Calculated properties

compound	space group	case	method	remark	energy change ΔE on forming the pair from isolated defects [eV]
Rb4Sn2Te9I	Cm, no. 8	close pair	vdW-DF-cx	doubtful: it includes the strain energy of another functional's geometry	0.460